DFT results

1. AgPtAs [F4̄3m]: DFT-PBEsol near-Fermi-level density of states (DOS, window half-width ≈ 0.2 eV) 0.468 states/eV per atom, mean Fermi velocity ⟨v_F⟩ 7.216 10⁵ m/s, c11 135.7 GPa, c12 130.2 GPa, c44 -13.82 GPa, isotropically averaged Drude plasma energy 5.858 eV